Formula  Case  Theory  Remark  Result
(10$\bar{1}$0) LaCl$_3$ surface  ligand transfer Cl* + Hhfac → hfac* + HCl, which hands hfac to a top La atom (originally bonded to 8 Cl), periodic surface cell, 1.96 nm² in area  r2SCAN+rVV10  -  interatomic O-La distance in the activated complex (bond made by the reaction) 2.36 Å; interatomic H-Cl distance in the activated complex (bond made by the reaction) 1.30 Å; r(H-O) at the TS, bond broken 1.77 Å; r(Cl-La) at the TS, bond broken 3.81 Å; ω$_{imag}$ at the TS, lower bound on its absolute value 24 1/cm
non-crystalline In-Ga oxide of metal composition In:Ga = 2:1  O atom (bonded to 1 In and 2 Ga at 1.86 to 2.15 Å) (the higher in coupling of 2 such), quenched structure 4, no defects  r²SCAN  such values missed their lab check; a learned potential made the glass  ¹⁷O quadrupolar coupling constant C_Q 6.28 MHz; electric field gradient asymmetry parameter 0.55
rhombohedral Bi$_2$Se$_3$  $\mathrm{Al_{i}}$ center  HSE06  -  nearest-neighbour Al–Se distance, charge state +3 2.34 Å
polar Pca2₁ phase of ZrO$_2$ with 6.25 cat.% Sr and 6.25 cat.% W  zero stress, single Zr$_{28}$Sr$_2$W$_2$O$_{64}$ SQS, single domain, axis 1 ∥ long axis, axis 3 ∥ P (fluorite reference)  HSE06  not checked against measurements  film piezoelectric modulus d33,f under substrate clamping, along c -5.37 pm/V
Li impurity at the coincidence interface of (111)-oriented Cu and (0001)-oriented Ru  one impurity atom per 0.72 nm², near-coincidence match of 13:12 surface cells, in-plane rotation 16.1°, misfit accommodated by straining the ruthenium -2.7% and -2.7%  RPBE  the same calculation in r2SCAN missed its lab check; an idealized interface, with no sites tried inside the Ru; the conductor would break within itself first  Rice-Wang strengthening energy per solute atom (positive = strengthening, negative = embrittling), solute remaining on the Cu surface -0.26 eV
pristine ZrN(100)  ordered monolayer of the thiol C6H6S (R-SH → RS* + ½ H2, R = phenyl), 3.18 × 10¹⁴ molecules/cm², 1 per cell  rev-vdW-DF2  this kind of calculation missed its lab check; such tilts were far too large  inclination of the molecular tails to the surface normal 63 degrees
TaBr$_5$ adsorbed on silicon-terminated TaSi$_2$(10$\bar{1}$2) after deposition of 11.8 at./nm² of silicon  slab area 1.53 × 10⁻¹⁴ cm² per cell  optB88-vdW//rev-vdW-DF2  the same calculation in rev-vdW-DF2 missed its lab check on clean surfaces; an adsorbed state may be short-lived; the clean surface was searched harder than the layer  change in E$_{ads}$ with respect to the pristine surface (positive = less strongly bound) 0.48 eV
amorphous InGaZnO4 with 6.9 OH per nm²  gain peak (mostly the O-H stretch of hydrogen-bonded OH bonded to two Zn) in the infrared difference spectrum (after less before, reacting groups only, field normal to the surface, 20 cm-1 line width) of the step O-H* + O-ZnEt* → (O)2Zn* + C2H6 (earlier: ZnEt2 binds at O-H and loses Et as C2H6), 1.2 nm² cell  r2SCAN+rVV10  such values missed their lab check in r2SCAN+rVV10; one small patch, and a learned potential made the glass; the product may have lower forms  harmonic frequency 3663 1/cm